Simulation summary

Crystal, System, Theory, Remark, Deformation energy of the surface [eV], Deformation energy of the adsorbate [eV], Interaction energy of the deformed adsorbate and surface [eV], Nonlocal dispersion term of the adsorption energy [eV]
"Ru(acac)3 adsorbed on Si0.5Ge0.5(100)-(2×1), with one H on each dimer atom", "coverage 0.41 per nm², intact", r2SCAN+rVV10, one random arrangement of the alloy, 0.02, 0.03, -0.73, -0.62